First-principles data

crystal & space group & system & method & volume [Å³/atom] \\
\hline
Nb2Ta2CN & P3m1, no. 156 & +2% biaxial strain parallel to (11-20) & PET-OMat-S (machine-learned potential) & 14.3 \\